Simulation summary

(111) face of TiN with NH filling all positions of the missing next nitrogen layer, O atom (in H2O, which has no bond to the surface; bonded to 2 H; accepting an H bond from N, donating an H bond to O) of reacted H2O2 (split into O (on Ti) and H2O (with no bond to the surface)), coverage 1.08 × 10¹⁴ cm⁻² by r2SCAN on r2SCAN+rVV10 geometries (remark: an idealized termination; other products may be lower; a charge-transfer final state, so the main line may lie higher) => final-state partial charge on O from Bader analysis, including the charge of the core hole -0.97 e, adsorbate Bader electron gain in the core-hole state (overstates charge transfer) 0.57
zircon-type hafnium silicate, F dopant on an O site adjacent to a N dopant on an O site, charge -1, spin 1/2, about Cs symmetry, nucleus: Si with 1 N at 1.63 Å, 2 O at 1.65 Å and 1 Si at 2.64 Å, with the most spin by DD-PBE0 on HSE06 geometries (remark: this charge is never the stable one; the isotropic part lacks core polarization) => Fermi-contact hyperfine coupling a for silicon-29 -527 MHz, anisotropic ²⁹Si hyperfine constant b (A∥ = a + 2b) -47.0 MHz